Task: estimate the r²SCAN result for Sr2Pd2In [C2/c].
Answer: CIELAB lightness L* 81, a* 0.00, yellowness (b*) 10 and C* (CIELAB color) 10

Task: estimate the r²SCAN result for Ga12RhSc3 [P4/mmm].
Answer: g(EF) 0.38 per eV per atom

Task: estimate the r²SCAN result for ScPt7Ge2 [I4/mmm].
Answer: 3d orbital population per Sc atom (occupied states) 1.8, barycentre of the filled part of the Sc 3d band referenced to the Fermi energy -3.11 eV, 5d orbital population per Pt atom (occupied states) 9.0, barycentre of the filled part of the Pt 5d band referenced to the Fermi energy -3.48 eV, 4s orbital population per Ge atom (occupied states) 1.4 and barycentre of the filled part of the Ge 4s band referenced to the Fermi energy -10.13 eV

Task: estimate the r²SCAN+rVV10 result for TaBaLiS4 [P21/m].
Answer: computed Eg^dir (with SOC) 2.58 eV